DFT results

- monoclinic Hg2Zn2STe3 (010) surface (Cm), t_film = 4.3 Å: HSE12 ionization potential 6.3 eV
- rhombohedral Li2MgZnN2 (11-20) surface (R3m), t_film = 3.5 Å: hybrid DFT (HSE06) calculated smallest direct gap 1.656 eV
- tetragonal Ti2Co3Al3 (P4mm): DFT (r2SCAN) lattice constant a 3.767 Å, lattice constant c 7.402 Å
- Rb2Sb2SSe3 (P1), Br substituting for Se (site 2 of 3), 1 in 12: hybrid DFT (HSE06) (remark: doubtful: a label or description may not fit the structure that was computed) mean distance from the doped site to its 2 nearest neighbours 3.344 Å
- monoclinic Mg2VO3 (C2/m), neutral O monovacancy (next to 3 Mg and 3 V), 48-atom cell, μi = μi(pure element): DFT (r2SCAN) (remark: doubtful: it includes the strain energy of another functional's geometry) formation energy 6.3 eV
- orthorhombic Ba3Rh (Cmcm): DFT (r2SCAN) volume 44 Å³ per atom
- MoNi7 (Fm-3m): DFT (PBEsol) density of states within about 0.4 eV of the Fermi level 1.390 states/eV per atom, spin polarisation near the Fermi level -19.45 %, largest spin moment on one atom 0.687 μB
- monoclinic K2CdGeSe2S2 (C2): B3LYP calculated band gap 3.7 eV